DFT results

We ran r²SCAN+U shifted to the HSE06 gap on triclinic RaCoF6 (P-1) and found that its onset of direct absorption at 1 per μm is 4.18 eV, its calculated onset above band gap is 0.40 eV, its onset of direct absorption at 10 per μm is 4.73 eV, its direct absorption at 589 nm is 0.00 per μm and its efficiency of an ideal solar cell 0.5 μm thick by direct absorption is 0.1 %.
We ran r²SCAN+U shifted to the HSE06 gap on Ac3Al2VO9 (P-3m1) and found that its onset of direct absorption at 1 per μm is 3.08 eV, its calculated onset above band gap is 0.19 eV, its onset of direct absorption at 10 per μm is 6.30 eV, its direct absorption at 589 nm is 0.00 per μm and its efficiency of an ideal solar cell 0.5 μm thick by direct absorption is 1.4 %.
When rhombohedral NaIF6 (R-3) is calculated with r²SCAN shifted to the HSE06 gap + SOC, the onset of direct absorption at 1 per μm is 5.04 eV, the calculated onset above band gap is 0.04 eV, the onset of direct absorption at 10 per μm is 5.04 eV, the direct absorption at 589 nm is 0.00 per μm and the efficiency of an ideal solar cell 0.5 μm thick by direct absorption is 0.0 %.
When monoclinic Li4TiTcO6 (C2) is calculated with r²SCAN shifted to the HSE06 gap, the onset of direct absorption at 1 per μm is 3.27 eV, the calculated onset above band gap is 0.16 eV, the onset of direct absorption at 10 per μm is 3.84 eV, the direct absorption at 589 nm is 0.00 per μm and the efficiency of an ideal solar cell 0.5 μm thick by direct absorption is 2.4 %.
When monoclinic Sr2TbPaO6 (P21/c) is calculated with r²SCAN shifted to the HSE06 gap (remark: 4f levels left out), the onset of direct absorption at 1 per μm is 5.72 eV, the calculated onset above band gap is 0.29 eV, the onset of direct absorption at 10 per μm is 6.40 eV, the direct absorption at 589 nm is 0.00 per μm and the efficiency of an ideal solar cell 0.5 μm thick by direct absorption is 0.0 %.
When PbGeF6 (R-3) is calculated with r²SCAN shifted to the HSE06 gap + SOC, the onset of direct absorption at 1 per μm is 6.51 eV, the calculated onset above band gap is 0.11 eV, the onset of direct absorption at 10 per μm is 6.59 eV, the direct absorption at 589 nm is 0.00 per μm and the efficiency of an ideal solar cell 0.5 μm thick by direct absorption is 0.0 %.
When triclinic sodium manganese pyrophosphate (P-1) is calculated with r²SCAN+U shifted to the HSE06 gap, the onset of direct absorption at 1 per μm is 6.23 eV, the calculated onset above band gap is 0.96 eV, the onset of direct absorption at 10 per μm is 7.52 eV, the direct absorption at 589 nm is 0.00 per μm and the efficiency of an ideal solar cell 0.5 μm thick by direct absorption is 0.0 %.
When monoclinic PbCo2(HPO4)(PO4)(OH)·H2O (P21/m) is calculated with r²SCAN+U shifted to the HSE06 gap, the onset of direct absorption at 1 per μm is 5.05 eV, the calculated onset above band gap is 0.28 eV, the onset of direct absorption at 10 per μm is 6.27 eV, the direct absorption at 589 nm is 0.00 per μm and the efficiency of an ideal solar cell 0.5 μm thick by direct absorption is 0.0 %.
We ran r²SCAN+rVV10 shifted to the HSE06 gap on triclinic C12H12O3S (P-1) and found that its onset of direct absorption at 1 per μm is 4.13 eV, its calculated onset above band gap is 0.04 eV, its onset of direct absorption at 10 per μm is 4.21 eV, its direct absorption at 589 nm is 0.00 per μm and its efficiency of an ideal solar cell 0.5 μm thick by direct absorption is 0.0 %.
We ran r²SCAN+rVV10 shifted to the HSE06 gap on Al2Se3 (P21/c) and found that its onset of direct absorption at 1 per μm is 3.64 eV, its calculated onset above band gap is 0.17 eV, its onset of direct absorption at 10 per μm is 4.01 eV, its direct absorption at 589 nm is 0.00 per μm and its efficiency of an ideal solar cell 0.5 μm thick by direct absorption is 0.8 %.
We ran r²SCAN+rVV10 shifted to the HSE06 gap on monoclinic C5H4AgN2O6Re (P21/c) and found that its onset of direct absorption at 1 per μm is 2.99 eV, its calculated onset above band gap is 0.17 eV, its onset of direct absorption at 10 per μm is 4.15 eV, its direct absorption at 589 nm is 0.00 per μm and its efficiency of an ideal solar cell 0.5 μm thick by direct absorption is 3.2 %.
When CaAt2 (P-3m1) is calculated with r²SCAN+rVV10 shifted to the HSE06 gap, the onset of direct absorption at 1 per μm is 3.96 eV, the calculated onset above band gap is 0.14 eV, the onset of direct absorption at 10 per μm is 4.59 eV, the direct absorption at 589 nm is 0.00 per μm and the efficiency of an ideal solar cell 0.5 μm thick by direct absorption is 0.1 %.